tetragonal AlCuNb (I4mm, no. 107) / HSE12s / average DOS within approximately ±0.4 eV of the Fermi level 0.297 states/eV per atom
tetragonal Ni2Nb2GeSi (P4mm, no. 99), Ta(Nb) defect (next to 4 Ge, 4 Nb, 4 Ni and 1 Si), 1 out of 8 / r2SCAN / average DOS within approximately ±0.4 eV of the Fermi level 0.672 states/eV per atom
tetragonal Zn3NbTi2 (P4/mmm, no. 123), Ta(Ti) defect, 1 out of 8 / r2SCAN / average DOS within approximately ±0.4 eV of the Fermi level 0.747 states/eV per atom
Y4RuIr (C2/c) / r2SCAN / average DOS within approximately ±0.4 eV of the Fermi level 0.760 states/eV per atom
monoclinic Hf4MgS8 (C2/m, no. 12), Mg(Hf)^0 defect (site 1 of 2), 26-site supercell / HSEsol / average DOS within approximately ±0.4 eV of the Fermi level 0.252 states/eV per atom
hexagonal AlNi2Nb (P63/mmc, no. 194), Zn(Al) defect, 1 out of 8 / r2SCAN (remark: doubtful: the average over energy may be far from the value at the Fermi level itself, and can even change the other way) / average DOS within approximately ±0.4 eV of the Fermi level 0.522 states/eV per atom
tetragonal BiGaIn6 (P4/mmm, no. 123) / r2SCAN / average DOS within approximately ±0.4 eV of the Fermi level 0.440 states/eV per atom
Hf2TiC3 (P-3m1), Si substituting for C (site 3 of 4), 1 in 24 / r2SCAN+SOC / average DOS within approximately ±0.4 eV of the Fermi level 0.151 states/eV per atom
orthorhombic CoNbAs (Pnma, no. 62) / PBEsol / average DOS within approximately ±0.4 eV of the Fermi level 0.761 states/eV per atom
tetragonal Ni2Rh2AsP (P4mm, no. 99) / vdW-DF-C09 / average DOS within approximately ±0.4 eV of the Fermi level 0.246 states/eV per atom
orthorhombic Zr4CO (Pnc2, no. 30), V(C)^0 defect, 24-site supercell / r2SCAN / average DOS within approximately ±0.4 eV of the Fermi level 0.663 states/eV per atom
monoclinic tantalum ditelluride (C2/m, no. 12), As(Te) defect (site 2 of 3), 1 out of 18 / rVV10 (remark: doubtful: the cells may differ in a second way, such as a distortion that only some of them made, so their differences needn't come from the stated change) / average DOS within approximately ±0.4 eV of the Fermi level 0.429 states/eV per atom
orthorhombic Co3Mn2Si (Cmmm, no. 65) / r2SCAN / average DOS within approximately ±0.4 eV of the Fermi level 0.569 states/eV per atom / spin polarisation in the vicinity of the Fermi level 46.50 % / Voigt–Reuss–Hill shear modulus 123.5 GPa / Hill Young's modulus E_H 309.6 GPa / largest atomic spin magnetic moment 3.362 μB / Poisson's ratio (Hill) 0.254
tetragonal InLa5Te4 (I4/m, no. 87) / rVV10 / average DOS within approximately ±0.4 eV of the Fermi level 0.586 states/eV per atom
Sc3In5 (Cmmm), neutral In vacancy (site 1 of 3), 32-atom cell / HSE06 / average DOS within approximately ±0.4 eV of the Fermi level 0.477 states/eV per atom
tetragonal Pd4Mo (I4/m, no. 87) / HSE06 / average DOS within approximately ±0.4 eV of the Fermi level 0.576 states/eV per atom